Calculated properties

Formula & Symmetry & Theory & Result \\
\hline
Al$_2$Sr$_3$Si$_4$ & C2/m, #12 & r²SCAN & compression modulus 58 GPa \\
La3Ir4Zn4 & Immm & r²SCAN & optical reflectivity R at 450 nm 60 %; optical reflectivity R at 550 nm 60 %; optical reflectivity R at 633 nm 60 %; optical reflectivity R at 650 nm 60 % \\